Simulation summary

formula; space group; functional; theoretical bandgap [eV]; measured
β-Mg₂Si; -; HSE06; 0.59; band gap = 0.77 eV (antifluorite, 0 K, indirect)
Mg2YAg; F-43m; LDA; 0.00; -